* FrHgSb (P63/mmc): r2SCAN+rVV10 bulk elastic modulus 25 GPa
* Nb$_7$S$_9$ (R3, #146): r2SCAN+rVV10 bulk elastic modulus 124 GPa
* Ti4NbN4 (I4/m): r²SCAN bulk elastic modulus 264 GPa
* Li$_2$Cu$_5$AsCl (P4/nmm, #129): r²SCAN bulk elastic modulus 60 GPa
* MgGe(BO3)2 (R-3): r²SCAN bulk elastic modulus 168 GPa
* Be2V(PO4)2 (P21/c): r2SCAN+U bulk elastic modulus 109 GPa
* SrPbLaFeO$_6$ (P2$_1$, #4): r2SCAN+U bulk elastic modulus 150 GPa
* GeVO3 (R-3): r2SCAN+U bulk elastic modulus 204 GPa
* L21 Co$_2$FeSi: r²SCAN bulk elastic modulus 227 GPa
* Li$_2$Mn$_9$GeO$_{12}$ (P3m1, #156): r2SCAN+U bulk elastic modulus 93 GPa
* LiFe3Hf2V2O12 (R3): r2SCAN+U bulk elastic modulus 178 GPa
* magnesium metagermanate (C2/m, #12): r²SCAN bulk elastic modulus 120 GPa [observed: MgGeO3 (ilmenite, R-3): bulk modulus 195 GPa (diamond-anvil powder XRD)]